{"formula": "amorphous In-Ga-Zn-O (In:Ga:Zn = 2:1:3)", "case": "O atom (bonded to 1 In, 1 Ga and 1 Zn; 2.54 Å from the defect) at an O vacancy (charge 0; the missing O was bonded to 1 In, 1 Ga and 2 Zn; nearest metals Ga at 1.7 Å, In at 1.9 Å, Zn at 2.0 Å, Zn at 2.6 Å and Ga at 2.8 Å)", "xc": "LAK on r2SCAN geometries", "remark": "such values missed their lab check; a learned potential made the glass; it may ionize in a larger cell", "quadrupole coupling C_Q of ¹⁷O [MHz]": 4.86}
{"formula": "Si(100)-2×1 surface saturated with H–Si–Si–OH dimers, all oriented the same way within a row", "case": "S atom (in F4S, which has no bond to the surface; bonded to 4 F) of reacted SF6 (split into F4S (with no bond to the surface) and 2 × F (on Si)), coverage 0.85 per nm²", "xc": "r2SCAN ΔSCF on r2SCAN+rVV10 geometries", "remark": "not checked against measurements; other products may be lower; less sure, as electrons probably drifted into a level that the hole pulls down; a charge-transfer final state, so the main line may lie higher", "core-level S 2p3/2 binding-energy shift (relative to S bonded to 6 F in gaseous SF6) [eV]": -6.43, "final-state (screening) part of the S 2p3/2 shift (relative to S bonded to 6 F in gaseous SF6) [eV]": -2.75}
{"formula": "the aqueous cleavage of the Si-Ge bond of SiH2(OH)-GeH3 (a cluster model of SiGe) by HF", "case": "3 further explicit waters, etchant at 1 mol/L, associative path", "xc": "ωB97M-V/C-PCM//B3LYP-D4", "remark": "this method missed its lab check; in ωB97M-V/SMD it lies below a neighboring minimum, so is no barrier from that side", "Gibbs energy of the first transition state relative to the separated reactants (Si-F forms and 2 H transfers, 25 °C) [kJ/mol]": 60.9, "Gibbs energy of the third transition state relative to the separated reactants (2 H transfers, 25 °C) [kJ/mol]": 55.6}
{"formula": "Mo adatom on Mo/Si-terminated A15 Mo3Si(211)", "case": "ideal cut, lowest-energy termination", "xc": "DFT (PBEsol)", "remark": "the same calculation in r2SCAN missed its lab check on pure metals' adatoms; this ideal face wouldn't be stable in equilibrium", "migration barrier (along [01-1]) [eV]": 1.90, "activation energy of diffusion, formation plus migration (along [01-1], stoichiometric crystal at 300 °C) [eV]": 2.71, "migration barrier (across [01-1]) [eV]": 1.55, "activation energy of diffusion, formation plus migration (across [01-1], stoichiometric crystal at 300 °C) [eV]": 2.36, "migration barrier counted from the lowest metastable state on its path (across [01-1]) [eV]": 0.80}
{"formula": "gas-phase dissociation SiCl3(dmae)⁺ → SiCl3 + dmae⁺ (rearranged)", "case": "dmae: 2-dimethylaminoethoxo", "xc": "ωB97M-V//ωB97X-D3(BJ)", "remark": "not checked against measurements", "dissociation energy at 0 K [eV]": 2.20}
{"formula": "Ge(OMe)4 adsorbed on bare Cu(111)", "case": "coverage 1.14 per nm², reacted: split into GeC3H9O3 (on Cu) and CH3O (on Cu), 1 Ge-O bond opened", "xc": "rev-vdW-DF2", "remark": "the same calculation in r2SCAN+rVV10 missed its lab check; other products may be lower", "reactive adsorption energy from the gas (negative if exothermic) [eV]": -1.63}
{"formula": "copper interstitial in amorphous La2Si2O7", "case": "charge +2, Fermi level at mid-gap, mean over cells' lowest sites", "xc": "DD-PBE0 on r2SCAN geometries", "remark": "not checked against measurements; a learned potential made the glass", "solution energy (against a free Cu atom) [eV]": -2.37}
{"formula": "(CH3)3CN-covered Mo(110)", "case": "1.12 nm² cell", "xc": "rev-vdW-DF2", "work function (0.9 per nm²) [eV]": 4.29, "mean Bader charge per adsorbate (0.9 per nm²) [e]": -0.92, "work function (1.8 per nm²) [eV]": 3.87, "mean Bader charge per adsorbate (1.8 per nm²) [e]": -0.95, "work function (2.7 per nm²) [eV]": 3.67, "mean Bader charge per adsorbate (2.7 per nm²) [e]": -0.95}
{"formula": "monoclinic arsenic triselenide", "case": "C_i defect", "xc": "r2SCAN+rVV10", "Bader charge of the C atom (defect charge +2) [e]": -0.82, "Bader charge of the C atom (defect charge 0) [e]": -0.98, "Bader charge of the C atom (defect charge -1) [e]": -0.99, "Bader charge of the C atom (defect charge -2) [e]": -1.06}
{"formula": "a-InGaZnO4 (6.9 OH/nm²)", "case": "tetrakis(dimethylamido)hafnium adsorbed on a full inhibitor layer of butanethiol (bound by BuSH + OH* → C4H9S* + H2O; 5.2 per nm²), 1.16 nm² cell, gas at 10 Pa", "xc": "transition-state theory on HSE06-D3(BJ)//r2SCAN+rVV10", "remark": "not checked against measurements; one patch of a glass that a learned potential made; the slab has a lower form; with estimated vibrations", "log10 of the equilibrium fractional coverage by the intact molecule, ignoring reactions (250 °C)": -9.0}
{"formula": "rutile TiO2 with 1 Ti replaced by La and 1 by P in a supercell of 8 formula units", "case": "lowest arrangement found, stress-free, space group P1, the ideal rutile cell's axes a ≤ b", "xc": "r2SCAN+rVV10", "remark": "this method missed its lab check; the rutile cell is partly reconstructed; undoped rutile TiO2 comes out much too soft", "soft-mode frequency along a [cm-1]": 82, "soft-mode frequency along b [cm-1]": 230, "soft-mode frequency along c [cm-1]": 200, "soft-mode share of the ionic permittivity along a": 0.20, "soft-mode share of the ionic permittivity along b": 0.15, "soft-mode share of the ionic permittivity along c": 0.18}
{"formula": "amorphous In-Ga-Zn-O (In:Ga:Zn = 4:1:1)", "case": "O atom (bonded to 3 In; 3.53 Å from the defect) at an O vacancy (charge +2; the missing O was bonded to 3 In and 1 Ga; nearest metals Ga at 2.1 Å, In at 2.5 Å, In at 2.5 Å, In at 2.6 Å and Zn at 2.8 Å)", "xc": "DFT (r2SCAN)", "remark": "not checked against measurements; a learned potential made the glass; without the cell's charged background, about 0.2 eV higher per unit of positive charge; with the core hole its sign may differ", "initial-state O 1s binding-energy shift (relative to its element's mean in the defect-free film) [eV]": 0.26, "initial-state O 1s binding-energy shift (relative to the same atom without the defect) [eV]": 0.38}
{"formula": "δ-Ni2Si(100) slab (cell axes b < a < c) with Ni termination and a CH2CHCH2 adsorbate layer", "case": "1.05 nm² cell", "xc": "rev-vdW-DF2", "work function (1.0 per nm²) [eV]": 4.55, "mean Bader charge per adsorbate (1.0 per nm²) [e]": -0.18, "work function (1.9 per nm²) [eV]": 4.36, "mean Bader charge per adsorbate (1.9 per nm²) [e]": -0.22, "work function (2.9 per nm²) [eV]": 4.24, "mean Bader charge per adsorbate (2.9 per nm²) [e]": -0.25}
{"formula": "the aqueous equilibrium [TaO(OH)3(H2O)2] + C4H7NO4 ⇌ [Ta(C4H5NO4)(OH)3] + 3 H2O", "case": "ligand, in any protonation state: L-aspartate", "xc": "DLPNO-CCSD(T)/CBS//B3LYP-D4 plus ωB97M-V/SMD solvation with no outer waters", "remark": "not checked against measurements, and ωB97M-V/SMD's mean absolute error on binding constants is 8.1 log units", "log10 of the equilibrium constant at 25 °C": 7.2}
{"formula": "the aqueous equilibrium [Ti(OH)4(H2O)2] + H2NSO3⁻ + H⁺ ⇌ [Ti(H2NSO3)(OH)3(H2O)2] + H2O", "case": "ligand, in any protonation state: sulfamate", "xc": "r2SCAN-D4/SMD//B3LYP-D4 with no outer waters and a literature proton hydration energy", "remark": "not checked against measurements, and ωB97M-V/SMD's mean absolute error on binding constants is 8.1 log units", "log10 of the equilibrium constant at 25 °C": 3.6}
{"formula": "polar orthorhombic (Pca21) Hf0.5Zr0.5O2 with S on 6.25% of the anion sites", "case": "stress-free, one quasi-random Hf16Zr16O60S4 cell", "xc": "DFT (LDA)", "remark": "not checked against measurements", "calculated band gap (counting any defect levels) [eV]": 2.42}